DFT results

amorphous Ga-Zn mixed oxide with a molar Ga-to-Zn ratio of 2:1, Ga atom (bonded to 5 O; 3.46 Å from the defect) at interstitial H (charge -1; as H on metal; nearest metals Zn at 1.6 Å, Ga at 1.9 Å, Ga at 2.9 Å, Ga at 2.9 Å and Ga at 3.0 Å); DFT-r2SCAN (remark: not checked against measurements; a learned potential made the glass; usually not the lowest form at this charge; without the cell's charged background, about 0.2 eV higher per unit of positive charge; with the core hole its sign may differ); Ga 1s binding energy shift in the initial-state approximation, relative to the Ga mean in the pristine film: -0.52 eV; initial-state Ga 1s core-level shift (CLS) from the same atom's binding energy in the pristine structure: -0.16 eV
amorphous In-Ga mixed oxide with a molar In-to-Ga ratio of 1:5, Ga atom (with a share of the trapped electrons; neighbours O at 1.84, 1.86 and 1.87 Å; nearest metal In at 2.58 Å; 1.82 Å from the defect) at an O vacancy holding one H (charge -1; as H on metal; the missing O was bonded to 1 In and 2 Ga; nearest metals Ga at 1.8 Å, In at 2.1 Å, Ga at 2.1 Å, Ga at 3.4 Å and Ga at 3.6 Å); DFT-r2SCAN (remark: not checked against measurements; a learned potential made the glass; metals trap two of the electrons, and in HSE06 such forms are almost never as stable as charge +1; without the cell's charged background, about 0.2 eV higher per unit of positive charge; with the core hole its sign may differ); Ga 1s binding energy shift in the initial-state approximation, relative to the Ga mean in the pristine film: -0.59 eV; initial-state Ga 1s core-level shift (CLS) from the same atom's binding energy in the pristine structure: -0.10 eV
Ga2O3 in the amorphous state, Ga atom (bonded to 5 O; 3.67 Å from the defect) at an O vacancy (charge +2; the missing O was bonded to 3 Ga; nearest metals Ga at 1.9 Å, Ga at 2.2 Å, Ga at 2.9 Å, Ga at 3.0 Å and Ga at 3.2 Å); DFT-r2SCAN (remark: not checked against measurements; a learned potential made the glass; includes a lasting rearrangement of the glass; without the cell's charged background, about 0.2 eV higher per unit of positive charge; with the core hole its sign may differ); Ga 1s binding energy shift in the initial-state approximation, relative to the Ga mean in the pristine film: 0.35 eV; initial-state Ga 1s core-level shift (CLS) from the same atom's binding energy in the pristine structure: 0.14 eV
amorphous Ga-Zn mixed oxide with a molar Ga-to-Zn ratio of 5:1, Ga atom (bonded to 5 O; 3.31 Å from the defect) at interstitial H (charge +1; as a hydroxyl; nearest metals Ga at 2.3 Å, Zn at 2.4 Å, Zn at 2.8 Å, Ga at 3.0 Å and Ga at 3.3 Å); DFT-r2SCAN (remark: not checked against measurements; a learned potential made the glass; without the cell's charged background, about 0.2 eV higher per unit of positive charge; with the core hole its sign may differ); Ga 1s binding energy shift in the initial-state approximation, relative to the Ga mean in the pristine film: 0.17 eV; initial-state Ga 1s core-level shift (CLS) from the same atom's binding energy in the pristine structure: 0.21 eV
amorphous In-Ga oxide (In:Ga = 1:2), Ga atom (bonded to 4 O; 3.51 Å from the defect) at an O vacancy with one H 2.3 Å away (charge -1; as H on metal; the missing O was bonded to 1 In and 3 Ga; the metals nearest to the vacant site are Ga at 1.6 Å, Ga at 1.7 Å, Ga at 2.3 Å, In at 2.7 Å and Ga at 3.3 Å); DFT-r2SCAN (remark: not checked against measurements; a learned potential made the glass; metals trap two of the electrons, and in HSE06 such forms are almost never as stable as charge +1; without the cell's charged background, about 0.2 eV higher per unit of positive charge; with the core hole its sign may differ); Ga 1s binding energy shift in the initial-state approximation, relative to the Ga mean in the pristine film: -0.25 eV; initial-state Ga 1s core-level shift (CLS) from the same atom's binding energy in the pristine structure: -0.17 eV
amorphous Ga-Zn mixed oxide with a molar Ga-to-Zn ratio of 1:2, Ga atom (bonded to 4 O; 3.71 Å from the defect) at interstitial H (charge -1; as H on metal; nearest metals Zn at 1.7 Å, Ga at 1.7 Å, Ga at 2.7 Å, Zn at 2.8 Å and Zn at 3.1 Å); DFT-r2SCAN (remark: not checked against measurements; a learned potential made the glass; usually not the lowest form at this charge; without the cell's charged background, about 0.2 eV higher per unit of positive charge; with the core hole its sign may differ); Ga 1s binding energy shift in the initial-state approximation, relative to the Ga mean in the pristine film: -0.07 eV; initial-state Ga 1s core-level shift (CLS) from the same atom's binding energy in the pristine structure: -0.07 eV